First-principles data

HSE run on TaLu₂YO₇ (Cmcm, no. 63) finished: heat of formation = -3.53 eV/atom
TPSS run on Cs2LuAgBr6 (Fm-3m) (remark: doubtful: it includes the strain energy of another functional's geometry) finished: heat of formation = -1.67 eV/atom
LDA run on Pt₃RuSr₈ (Pm3̄m, no. 221) (remark: doubtful: it includes the strain energy of another functional's geometry) finished: heat of formation = -0.35 eV/atom
PET-MAD-S 1.6+D3(BJ) (machine-learned potential) run on B5N4Sb (I-4) finished: heat of formation = -0.15 eV/atom
SevenNet-l3i5 (machine-learned potential) run on InAuSb (P3m1, no. 156) finished: heat of formation = -0.12 eV/atom
SevenNet-l3i5 (machine-learned potential) run on Al₄GaP₂N₃ (C2, no. 5) finished: heat of formation = -0.78 eV/atom
rVV10 run on HgSe (Pnma) finished: heat of formation = -0.09 eV/atom [measured: HgSe (sphalerite, F-43m): formation enthalpy = -58.6 kJ/mol]
LDA run on In₃BP₂Sb₂ (Cm, no. 8) (remark: doubtful: it includes the strain energy of another functional's geometry) finished: heat of formation = 0.15 eV/atom
HSE run on Zr₂SbS (R3m, no. 160) finished: heat of formation = -1.23 eV/atom
GGA-PBEsol run on copper gallium diselenide (P4̄m2, no. 115) finished: heat of formation = -0.45 eV/atom [measured: CuGaSe2 (I-42d): formation enthalpy = -316.6 kJ/mol]
PET-OMAD-S (machine-learned potential) run on Al₂GaZnAg (I4mm, no. 107) finished: heat of formation = 0.13 eV/atom
GGA-PBEsol run on LiBaZnF6 (P312) finished: heat of formation = -2.71 eV/atom
GGA-PBEsol run on PdLi₂F₃Br (Amm2, no. 38) finished: heat of formation = -1.79 eV/atom
r2SCAN+D3(BJ) run on SnTiNb₂S₈ (P1̄, no. 2) finished: heat of formation = -1.11 eV/atom
GGA-PBEsol run on Cd₂RbCsAs₂ (P4mm, no. 99) finished: heat of formation = -0.41 eV/atom
LDA+SOC run on Zn₃S₂Te (P3m1, no. 156) (remark: doubtful: it includes the strain energy of another functional's geometry) finished: heat of formation = -0.64 eV/atom
r²SCAN run on Al₃InN₂P₂ (P3m1, no. 156) finished: heat of formation = -0.56 eV/atom
rVV10 run on Ga₄BrCl₃ (Cm, no. 8) finished: heat of formation = -0.86 eV/atom
GGA-PBEsol run on SnCsSe₃ (P1̄, no. 2) finished: heat of formation = -0.68 eV/atom
optB86b-vdW run on WMoC2 (P-6) finished: heat of formation = 0.07 eV/atom
SOGGA run on NbTaCs₂O₆ (Amm2, no. 38) (remark: doubtful: it includes the strain energy of another functional's geometry) finished: heat of formation = -2.44 eV/atom
rMS-RPBEl run on RhIrHf₂ (Fm3̄m, no. 225) finished: heat of formation = -0.91 eV/atom
HSE run on Zn₂BaGeAs (I4mm, no. 107) finished: heat of formation = -0.51 eV/atom
rev-vdW-DF2 run on BaLiSb (P6̄m2, no. 187) finished: heat of formation = -0.94 eV/atom